First-principles data

Ca1 Ga10 O16 (R3m) was studied in DFT (r2SCAN), where its incompressibility equals 179 GPa.
Al1 In2 N3 (Cmc21) was studied in r2SCAN+rVV10, where its incompressibility equals 166 GPa.
Ru1 V8 (R-3) was studied in DFT (r2SCAN), where its incompressibility equals 198 GPa.
Cu5 Ge4 Na2 O14 (P-1) was studied in r2SCAN+U, where its incompressibility equals 54 GPa.